Calculated properties

r2SCAN+rVV10 predicts that C7H7ClN4 in P21/c has a hole effective mass m_h* at 2° from the (001) normal of 3.2 m₀ and a hole band mass in a direction inclined at 2° to [100] of 16 m₀. r2SCAN+U predicts that Mn₃Cr₂V(PO₄)₆ in P1 has a m_h* at 11° from [01−1] of 13 m₀ and a m_h* at 9° from [1−1−1] of 42 m₀. r2SCAN+rVV10 gives C₁₃H₂₂O₂ in Cc an effective hole mass along a direction tilted 5° from the c axis of 2.9 m₀, a hole effective mass at 5° from the a* axis of 8.7 m₀ and a hole mass along the b-axis of 16 m₀. r2SCAN+rVV10 gives C₄H₄Br₂O₄ in P2₁/c a hole mass along the b-axis of 2.8 m₀, an effective hole mass along the crystallographic c axis of 4.1 m₀ and an effective hole mass m_h along the reciprocal axis a* of 42 m₀. r²SCAN predicts that AlNbO₄ in Pbcn has a hole eff. mass (a direction) of 1.4 m₀, an effective hole mass along the crystallographic c axis of 1.4 m₀ and a hole mass along the b-axis of 4.5 m₀. r2SCAN+rVV10 predicts that BaYS₂F in P4/mmm has a hole eff. mass (ab plane) of 0.47 m₀ and an effective hole mass along the crystallographic c axis of 3.2 m₀. r²SCAN predicts that monoclinic Bi₂O₃ has an effective hole mass along a direction tilted 11° from the c axis of 0.94 m₀, a hole effective mass at 11° from the a* axis of 1.5 m₀ and a hole mass along the b-axis of 2.0 m₀. r2SCAN+rVV10 gives KGdHgTe₃ in Cmcm a hole eff. mass (a direction) of 0.20 m₀, an effective hole mass along the crystallographic c axis of 1.4 m₀ and a hole mass along the b-axis of 1.8 m₀. r²SCAN gives Rb2CuAuO4 in Amm2 a hole eff. mass (a direction) of 0.91 m₀, an effective hole mass along the crystallographic c axis of 19 m₀ and a hole mass along the b-axis of 19 m₀. r2SCAN+rVV10 predicts that CsPrSiTe₄ in P2₁/m has a hole mass along the b-axis of 0.26 m₀, a hole band mass in a direction inclined at 5° to [100] of 3.0 m₀ and a hole effective mass m_h* at 5° from the (001) normal of 3.9 m₀. r2SCAN+rVV10 predicts that C₁₂H₂₀Cl₂CuN₄O₁₂ in P-1 has a m_h* at 8° from [110] of 47 m₀. r2SCAN+U gives Na₃LiNiSeO₆ in C2 a hole eff. mass (a direction) of 6.1 m₀, a hole mass along the b-axis of 6.4 m₀ and an effective mass of holes along c* of 24 m₀.